DFT results

Crystal; Symmetry; System; Method; Result
BeCu₂PbSe₄; Aem2, No. 39; -; MACE-MPA-0 (machine-learned potential); bulk modulus 53 GPa
Ag2SnSiTe4; C2; -; GGA-PBEsol; "mass per unit volume 5.538 g/cc; nearest-neighbor distance averaged over all atoms 2.661 Å"
Ta₄AlW₅; P4/mmm, No. 123; -; r2SCAN meta-GGA; mean density of states in a window of roughly ±0.2 eV centred on EF 0.694 states/eV per atom
AgH₂PO₄; Fdd2, No. 43; -; mBEEF; calculated VBM–CBM gap 3.5 eV
Mg₄NiPtS₈; C2/m, No. 12; uniaxial strain ε = +1.6% along [100]; DFT-LDA; calculated VBM–CBM gap 0.0 eV
MnCu₄ZnAlGa; P4/mmm, No. 123; cell parameters taken from MnCu₄ZnInGa; GGA-PBEsol; net spin moment 0.4 μB/atom
Ta₄Co₅P₅; I4̄, No. 82; at 4 GPa; PBE0; calculated VBM–CBM gap 2.6 eV
NiAgCu₅; R3m, No. 160; -; EAM (force field); lowest ω_opt(Γ) (< 0 if imaginary) 35.64 1/cm
VGe₂; Pnma, No. 62; -; r2SCAN meta-GGA; calculated VBM–CBM gap 0.0 eV
CdHfN₂; I4₁/amd, No. 141; -; WC; "G_VRH 93.19 GPa; Young's modulus (Voigt–Reuss–Hill average) 240.6 GPa; elastic constant C11 349.2 GPa; elastic constant C12 175.9 GPa; elastic constant C13 133.1 GPa"
CoAuCuBi₃; P3̄m1, No. 164; cell parameters taken from CoAuCuSn₃; SG4; calculated VBM–CBM gap 0.0 eV
BaCuPS₄; I4̄, No. 82; -; SevenNet-l3i5 (machine-learned potential); bulk modulus 32 GPa
CrAl; Fd-3m; +1.5% biaxial strain in the (110) plane; r2SCAN meta-GGA; net spin moment 0.0 μB/atom
ordered InTe₀.₅Se₀.₅; Fmmm, No. 69; (010) in-plane biaxial strain of -0.75%; evGW0@r2SCAN; calculated minimum direct energy gap 0.541 eV
SrCaAl₂O₅; Cm, No. 8; -; PBEsol+D3; calculated minimum direct energy gap 3.273 eV
VMoSiC3; P3m1; -; r2SCAN meta-GGA; formation energy 0.1 eV/atom
AuCo₂Sn₂; Pmma, No. 51; -; GGA-PBEsol; net spin moment 0.1 μB/atom
Sr₂CuPAs; Cmc2₁, No. 36; -; r2SCAN meta-GGA; bulk modulus 47 GPa
SrPbZn2O2S2; P3m1; -2.4% uniaxial strain along [11-20]; r2SCAN+rVV10; average volume per atom 19 Å³ per atom
ordered Hg₀.₇₅Zn₀.₂₅Se; Amm2, No. 38; (100) in-plane biaxial strain of +0.5%; GGA-PBEsol; "strain energy 0.300 meV per atom; half-trace of the in-plane stress tensor (compression negative) 0.416 GPa"
PtAu₅; P6̄2m, No. 189; uniaxial strain ε = -1% along [11̄00]; EAM (force field); average volume per atom 17 Å³ per atom
UPt₄Ag; F4̄3m, No. 216; -; rVV10; average volume per atom 18 Å³ per atom
C₅RuSe₅; C2/c, No. 15; at 8 GPa; M08-SO; calculated VBM–CBM gap 3.1 eV
SrMg₂Ta₂O₈; R3m, No. 160; -; HSE06+BSE; refractive index at 589 nm including excitonic effects 1.957
CrP₂; P6̄m2, No. 187; -; vdW-DF3-opt1; bulk modulus 143 GPa
PNO₂F₆; C2/m, No. 12; at 0.5 GPa; rev-vdW-DF2; average volume per atom 11 Å³ per atom
Cr₃Ir; Pm3̄n, No. 223; -; rMS-RPBEl; mean density of states in a window of roughly ±0.2 eV centred on EF 1.421 states/eV per atom
PdCu₂Al₃; P4/mmm, No. 123; (001) in-plane biaxial strain of -1.6%; MACE-MPA-0 (machine-learned potential); average volume per atom 13 Å³ per atom
Cs₂LiBiCl₆; Fm3̄m, No. 225; cell parameters taken from Cs₂LiInCl₆; GGA-PBEsol; calculated VBM–CBM gap 3.5 eV
Mg2Cd3AgCu2; C222; -; SevenNet-l3i5 (machine-learned potential); formation energy -0.1 eV/atom
Cd₅Mg₂Te₇; R3m, No. 160; uniaxial strain ε = -0.8% along [0001]; SCAN; calculated VBM–CBM gap 1.3 eV
Pd2AgSn; P4/mmm; -; GGA-PBEsol; Debye characteristic temperature from elastic data 250.5 K